Compound & Symmetry & Case & Method & Remark & Result \\
\hline
hafnium zirconium nitride (Hf₃ZrN₄) & Imm2, orthorhombic & (100)-oriented surface, film thickness 6.3 Å & DFT (PBE) & - & mean density of states in a window of roughly ±0.2 eV centred on E_F 0.600 states/eV per atom \\
tungsten iridium oxide (WIrO₄) & Cmmm, orthorhombic & (100)-oriented surface, film thickness 9.9 Å & DFT (r2SCAN) & - & mean density of states in a window of roughly ±0.2 eV centred on E_F 0.604 states/eV per atom \\
rammelsbergite (NiAs2) & Pnnm & (100) surface, 9.3 Å film & DFT (PBEsol) & doubtful & mean density of states in a window of roughly ±0.2 eV centred on E_F 0.300 states/eV per atom \\
Ta2MoCN2 & Amm2 & - & DFT (r2SCAN) & - & mean density of states in a window of roughly ±0.2 eV centred on E_F 0.166 states/eV per atom \\
CoFe & Cmme & (010) surface, 8.1 Å film & revPBE & - & mean density of states in a window of roughly ±0.2 eV centred on E_F 1.031 states/eV per atom; degree of spin polarisation around E_F -71.03 %; maximum local spin moment 2.825 μB \\
Nb-Al compound NbAl₅ & P6₃22, hexagonal & (101̄0)-oriented surface, film thickness 13.0 Å & DFT (r2SCAN) & - & mean density of states in a window of roughly ±0.2 eV centred on E_F 0.406 states/eV per atom \\
AuCu3-type YSn3 & Pm-3m & - & DFT (PBEsol) & doubtful & mean density of states in a window of roughly ±0.2 eV centred on E_F 0.485 states/eV per atom; mean magnitude of the group velocity on the Fermi surface 7.195 10⁵ m/s \\
RbCd4As3 & R-3m & - & DFT (PBEsol) & doubtful & mean density of states in a window of roughly ±0.2 eV centred on E_F 0.038 states/eV per atom \\
zirconium molybdenum sulfide (ZrMoS₄) & Cm, monoclinic & 2D sheet, 1-layer slab & PBE+D3(BJ) & - & mean density of states in a window of roughly ±0.2 eV centred on E_F 0.577 states/eV per atom \\
tungsten molybdenum tantalum nitride (W₂MoTaN₄) & P3m1, trigonal & - & DFT (PBE) & - & mean density of states in a window of roughly ±0.2 eV centred on E_F 0.324 states/eV per atom \\
D022 VNi3 & I4/mmm & (100) surface, 3.5 Å film & DFT (PBE) & - & mean density of states in a window of roughly ±0.2 eV centred on E_F 1.534 states/eV per atom \\
α-titanium & P6₃/mmc, hexagonal & (0001)-oriented surface, film thickness 6.8 Å & DFT (PBE) & - & mean density of states in a window of roughly ±0.2 eV centred on E_F 1.972 states/eV per atom \\
YNi₂B₂C (yttrium nickel borocarbide) & I4/mmm, tetragonal & (100)-oriented surface, film thickness 3.5 Å & DFT (PBE) & - & mean density of states in a window of roughly ±0.2 eV centred on E_F 0.551 states/eV per atom \\
CHf₄N & Cmmm, orthorhombic & (100)-oriented surface, film thickness 7.5 Å & DFT (PBEsol) & - & mean density of states in a window of roughly ±0.2 eV centred on E_F 0.794 states/eV per atom \\
W & Im-3m & (110) surface, 6.7 Å film & DFT (PBEsol) & - & mean density of states in a window of roughly ±0.2 eV centred on E_F 0.891 states/eV per atom \\
Al (aluminum) & - & (110)-oriented surface, film thickness 8.5 Å & rSCAN & doubtful & mean density of states in a window of roughly ±0.2 eV centred on E_F 0.536 states/eV per atom \\
fcc tin & - & (110)-oriented surface, film thickness 6.8 Å & DFT (r2SCAN) & - & mean density of states in a window of roughly ±0.2 eV centred on E_F 0.390 states/eV per atom \\
GeSi₃TiV & C2, monoclinic & - & PBE+rVV10L & - & mean density of states in a window of roughly ±0.2 eV centred on E_F 0.348 states/eV per atom \\
tungsten molybdenum silicide (WMoSi₄) & - & film with its surfaces parallel to the (100) planes, ~8 Å thick ({001} of the parent tetragonal lattice), outermost Si replaced by Ge & DFT (PBE) & - & mean density of states in a window of roughly ±0.2 eV centred on E_F 0.590 states/eV per atom \\
tantalum tungsten sulfide (TaWS₄) & Cm, monoclinic & 2D sheet, 2 layers thick & r2SCAN+rVV10 & - & mean density of states in a window of roughly ±0.2 eV centred on E_F 0.174 states/eV per atom \\
hafnium zirconium silicide (HfZrSi₂) & Pmn2₁, orthorhombic & - & PW91 & - & mean density of states in a window of roughly ±0.2 eV centred on E_F 0.234 states/eV per atom \\
NaO₂ (sodium superoxide) & - & film with its surfaces parallel to the (010) planes, approx. thickness 8 Å, S instead of the outermost O & DFT (r2SCAN) & doubtful & mean density of states in a window of roughly ±0.2 eV centred on E_F 0.547 states/eV per atom \\
AsNi₂Sb & P6̄m2, hexagonal & (112̄0)-oriented surface, film thickness 5.6 Å & DFT (PBEsol) & doubtful & mean density of states in a window of roughly ±0.2 eV centred on E_F 0.720 states/eV per atom \\
Co-Ni compound CoNi₂ & - & film with its surfaces parallel to the (0001) planes, approximately 12 Å thick, {111} in cubic notation, with ruthenium replacing the outermost nickel & DFT (PBEsol) & - & mean density of states in a window of roughly ±0.2 eV centred on E_F 1.366 states/eV per atom; degree of spin polarisation around E_F -27.35 %; maximum local spin moment 1.301 μB \\
B2 AuMg & Pm3̄m, cubic & (110)-oriented surface, film thickness 14.0 Å & DFT (PBE) & - & mean density of states in a window of roughly ±0.2 eV centred on E_F 0.302 states/eV per atom \\
lanthanum iron silicide (LaFeSi) & P4/nmm, tetragonal & - & DFT (PBE) & - & mean density of states in a window of roughly ±0.2 eV centred on E_F 0.891 states/eV per atom \\
CNNbTa & Cm, monoclinic & (010)-oriented surface, film thickness 7.5 Å & DFT (PBE) & - & mean density of states in a window of roughly ±0.2 eV centred on E_F 0.690 states/eV per atom \\
Fe2SeTe & P4mm & sheet, 4 layers & rev-vdW-DF2 & - & mean density of states in a window of roughly ±0.2 eV centred on E_F 0.744 states/eV per atom; degree of spin polarisation around E_F -0.17 %; maximum local spin moment 1.777 μB \\
tungsten ruthenium oxide (WRuO₄) & Cmmm, orthorhombic & (100)-oriented surface, film thickness 6.8 Å & DFT (PBE) & - & mean density of states in a window of roughly ±0.2 eV centred on E_F 0.759 states/eV per atom \\
Al₄P₂S₃ & - & film with its surfaces parallel to the (112̄0) planes, thickness ≈ 8 Å, indices referred to the ordered cell & RPBE & doubtful & mean density of states in a window of roughly ±0.2 eV centred on E_F 0.499 states/eV per atom \\
ScP (scandium phosphide) & - & film with its surfaces parallel to the (001) planes, ~11 Å thick & DFT (PBE) & - & mean density of states in a window of roughly ±0.2 eV centred on E_F 0.134 states/eV per atom \\
strontium gold carbide (Sr₂AuC) & Cmcm, orthorhombic & (001)-oriented surface, film thickness 7.5 Å & DFT (PBEsol) & - & mean density of states in a window of roughly ±0.2 eV centred on E_F 1.273 states/eV per atom \\